crystal  symmetry  system  method  result  measured
AlScN2  P-4m2  ε_biax = +1% in the (001) plane  evGW0@r2SCAN  calculated minimum direct energy gap 4.558 eV  -
CdSe  R-3m  -  r2SCAN+rVV10  crystal density 5.331 g/cm^3; average nearest-neighbor distance ⟨dNN⟩ 2.560 Å; lattice parameter a 4.350 Å; cell length c 21.83 Å; ⟨dNN⟩ (Cd site, 3-fold coordination) 2.560 Å  CdSe (hexagonal, P63mc): density 5.67 g/cm³